DFT results

Task: estimate the r²SCAN+rVV10 result for a single Ru adatom on W(110) with Pd in a quarter of its top layer (remark: a lower site may have been missed; the added element's arrangement is assumed).
Answer: d(ad–W), shortest, most stable site 2.39 angstrom, perpendicular height over the clean surface's highest atom, in the most favorable site 1.70 angstrom, atoms-in-molecules (AIM) charge at the lowest-energy site -0.57 e and abs(ms) of the adatom from Hirshfeld partitioning, lowest-energy adsorption site 0.00 Bohr magnetons

Q: What does r²SCAN+rVV10 give for a single Ru adatom on one layer of pseudomorphic W on Mo(110) (remark: the added element's arrangement is assumed)?
A: The adatom–W bond length (shortest) at the lowest-barrier diffusion transition state is 2.34 angstrom, the hTS of the easiest hop (zero at the clean surface's outermost atom) is 1.84 angstrom, the q_Bader at the saddle point of the easiest hop is -0.54 e and the abs(μ_spin) on the adatom (Hirshfeld, easiest-hop saddle) is 0.00 Bohr magnetons.

Q: What does r²SCAN+rVV10 give for a single Mo adatom on one pseudomorphic layer of W grown on Ta(110) (remark: the added element's arrangement is assumed)?
A: The adatom–W bond length (shortest) at the lowest-barrier diffusion transition state is 2.37 angstrom, the hTS of the easiest hop (zero at the clean surface's outermost atom) is 1.81 angstrom, the q_Bader at the saddle point of the easiest hop is -0.05 e and the abs(μ_spin) on the adatom (Hirshfeld, easiest-hop saddle) is 0.00 Bohr magnetons.

Q: What does r²SCAN+rVV10 give for a single Ir adatom at an A-type step on Ir(111) with 50% W in the edge row, at every other site (remark: the added element's arrangement is assumed)?
A: The dNN(W) at the step foot is 2.51 angstrom, the Bader charge at the step's foot is -0.27 e and the unsigned Hirshfeld atomic spin moment at the foot of the step is 0.00 Bohr magnetons.

Task: estimate the r²SCAN+rVV10 result for a single Ru adatom on the bare W termination of WC(0001).
Answer: d(ad–W), shortest, most stable site 2.47 angstrom, perpendicular height over the clean surface's highest atom, in the most favorable site 1.83 angstrom, atoms-in-molecules (AIM) charge at the lowest-energy site -0.60 e and abs(ms) of the adatom from Hirshfeld partitioning, lowest-energy adsorption site 0.66 Bohr magnetons

Task: estimate the PBEsol result for one adsorbed Rh atom at a B-type step (triangular microfacet) of Rh(111) with an alternating Rh–W step edge (remark: the added element's arrangement is assumed).
Answer: dNN(W) at the step foot 2.39 angstrom, Bader charge at the step's foot -0.20 e and unsigned Hirshfeld atomic spin moment at the foot of the step 0.00 Bohr magnetons

Task: estimate the rev-vdW-DF2 result for one H atom adsorbed on bare β-Mo2N-type tetragonal W2N(001) (remark: the surface is metastable, as it has a lower form).
Answer: d(ad–W), shortest, most stable site 1.75 angstrom, perpendicular height over the clean surface's highest atom, in the most favorable site 1.59 angstrom, atoms-in-molecules (AIM) charge at the lowest-energy site -0.40 e and abs(ms) of the adatom from Hirshfeld partitioning, lowest-energy adsorption site 0.00 Bohr magnetons